First-principles data

According to r2SCAN+rVV10, Fe substituting for Pd in PdSiS3 (space group C2/m) (1 in 6) has a net spin moment of the cell of 4 μB and a largest spin moment on one atom of 3.453 μB.
According to DFT (r2SCAN), a neutral Cu-on-Si antisite (next to 4 Ir and 1 Si) in Sr2Ir2CuSi3 (space group Amm2) (32-atom cell, from the pure elements) has a defect formation energy of 2.0 eV.
At the DFT (PBEsol) level, Mg3Sc4Rh (space group P4/mmm) (remark: doubtful) shows a net moment of 0.0 μB per atom.
According to hybrid DFT (HSE06), the (11-20) face of Ta<sub>6</sub>Nb (space group R-3) (thickness t = 12.3 Å) (remark: doubtful: it includes the strain energy of another functional's geometry) has a surface energy of 2.9 J/m².
At the vdW-DF-cx level, Nb substituting for Bi in La2BiO2 (space group I4/mmm) (1 in 5) shows a density of states within about 0.4 eV of the Fermi level of 0.389 states/eV per atom.
According to DFT (LDA), O substituting for Cl (next to 1 Mg and 2 Mn) in a sheet of Mg2MnCl6 (1 in 18) (remark: doubtful: it includes the strain energy of another functional's geometry) has a substitution energy of -0.7 eV.
At the SevenNet-l3i5 (machine-learned potential) level, Sr<sub>2</sub>TaNbO<sub>6</sub> (space group Fm-3m) shows a Poisson's ratio (Hill average) of 0.329, a longitudinal speed of sound in a polycrystal of 6.221 km/s, a transverse speed of sound in a polycrystal of 3.139 km/s and an elastic Debye temperature of 439.0 K.
At the hybrid DFT (HSE06) level, SrWO3 (space group Imma) shows a density of states within about 0.4 eV of the Fermi level of 0.251 states/eV per atom.
At the DFT (r2SCAN) level, neutral antisite Sc on the Ga sublattice in Sc<sub>2</sub>CoGa (space group Fm-3m) (32 atoms per supercell) (remark: not the ground state) shows a mean outward shift of the defect site's first shell of neighbours of 0.088 Å and a largest shift of a host atom of 0.088 Å.
At the DFT (r2SCAN) level, Si at the Al position in orthorhombic gadolinium aluminate (site fraction 1/8) (remark: doubtful: it includes the strain energy of another functional's geometry) shows a substitution energy of 3.7 eV.
According to hybrid DFT (HSE06), Ti5Ru4Zn (space group P4/mmm) has a density of states within about 0.4 eV of the Fermi level of 0.203 states/eV per atom.
At the hybrid DFT (HSE06) level, the (010) face of Ga<sub>2</sub>Ge<sub>2</sub>O<sub>7</sub> (space group C2/m) (thickness t = 12.8 Å) shows an electron affinity of 4.5 eV.
At the HSE12 level, the (110) face of lead diselenide (space group Pa-3) (thickness t = 7.6 Å) shows a calculated band gap of 0.0 eV.
According to DFT (PBEsol), Ba<sub>3</sub>Sr<sub>3</sub>Ir<sub>3</sub>Al<sub>2</sub>Ga (space group Cm) has a bulk modulus of 24 GPa.
According to hybrid DFT (HSE06), the (100) surface of LaAuAl (space group Imm2) (9.2 Å film) (remark: doubtful: it includes the strain energy of another functional's geometry) has a surface energy of 1.2 J/m².
At the SOGGA level, Hf at the Pd position in L12 Pd<sub>3</sub>Sn (site fraction 1/24) (remark: doubtful: it includes the strain energy of another functional's geometry) shows a substitution energy of -0.6 eV.
According to DFT (r2SCAN), the (101) face of Y<sub>4</sub>ScAg<sub>5</sub> (space group P4/mmm) (thickness t = 10.3 Å) has a work function of 3.5 eV.
According to PET-OMat-S (machine-learned potential), a neutral In vacancy in Ca<sub>3</sub>AuIn<sub>3</sub>Ge<sub>2</sub> (space group P31m) (27-atom simulation cell, with respect to the elemental phases) has a defect formation energy of 1.1 eV.
According to r2SCAN+D3(BJ), CaAlAsO (space group P6<sub>3</sub>mc) has a volume of 18 Å³ per atom.
According to DFT (r2SCAN), a (110)-oriented film of Zr<sub>2</sub>NbAg (approximately 7 Å thick) has a work function of 4.1 eV.
According to MEAM (force field), MnFe<sub>2</sub>Co<sub>2</sub> (space group P-1) has a volume of 12 Å³ per atom.
At the HISS+SOC level, a freestanding sheet of uranyl fluoride (space group R-3m) (3 ML) shows a calculated smallest direct gap of 5.962 eV.
According to DFT (PBEsol), Co substituting for Ni in VNi (space group P4/nmm) (1 in 16) has a substitution energy of 0.1 eV.
According to DFT (r2SCAN), neutral antisite Ga on the Fe sublattice in Fe<sub>3</sub>GaSn<sub>2</sub> (space group P6/mmm) (36 atoms per supercell) (remark: doubtful) has a net spin moment of the cell of 3.066 μB.
At the MS1 level, the (001) face of orthorhombic calcium zirconate (thickness t = 5.6 Å) (remark: doubtful: it includes the strain energy of another functional's geometry) shows a surface energy of 1.1 J/m².
At the DFT (LDA) level, neutral antisite Si on the Co sublattice in TiCoSi (space group P4/nmm) (24 atoms per supercell) shows a density of states within about 0.4 eV of the Fermi level of 0.650 states/eV per atom.
At the DFT (LDA) level, Ge substituting for Si in WSi (space group P4/nmm) (1 in 16) (remark: doubtful: it includes the strain energy of another functional's geometry) shows a substitution energy of 0.8 eV.
At the DFT (r2SCAN) level, Cu<sub>8</sub>Ni<sub>4</sub>InSn<sub>3</sub> (space group I4mm) shows a density of states within about 0.4 eV of the Fermi level of 0.432 states/eV per atom and an energy of mixing from Cu2NiSn and Cu2NiIn in the P4/nmm structure of 0.348 meV/atom.
At the hybrid DFT (HSE06) level, Cs<sub>3</sub>KAg<sub>2</sub>SbAs (space group Pm) shows a volume of 39 Å³ per atom.
According to TASK, MnRu<sub>3</sub> (space group Pmmn) has a density of states within about 0.2 eV of the Fermi level of 0.864 states/eV per atom.
According to PBEsol+D3, InGaAl4SbAs5 (space group Cm) (remark: doubtful: it includes the strain energy of another functional's geometry) has an energy of formation of -0.3 eV per atom.
At the hybrid DFT (HSE06) level, a neutral B interstitial defect in Zr<sub>10</sub>Ga<sub>6</sub>C (space group P-31m) (34 atoms per supercell) shows a density of states within about 0.4 eV of the Fermi level of 0.556 states/eV per atom.